crystal & system & functional & result \\
\hline
gaseous Te(NMe2)⁻ & singlet, anion of: (dimethylamido)tellurium & ωB97X-D3(BJ) & Te–N distance 2.096 angstrom \\
gaseous Te(NEt2)2 & - & PBE0-D3(BJ) & coordination bond length Te-N, central atom to ligand 2.021 angstrom; q$_{IAO}$ of the central Te 0.57 e; Bader charge of the central Te atom 0.88 e \\
gaseous Te(NMe2)(OH)⁺ & doublet, cation of: (dimethylamido)(hydroxo)tellurium & ωB97X-D3(BJ) & Te–N distance 1.950 angstrom; Te–O distance 1.901 angstrom; ∠N–Te–O 97 deg \\